At the r2SCAN+D4 level, the (10-1) surface plane of (C16H17ONTe)(C16H17O2N) in P1 shows a specific surface energy of 0.10 J/m^2.

According to r²SCAN, a (301)-oriented Hf6N surface in Pmma has a specific surface energy of 2.24 J/m^2.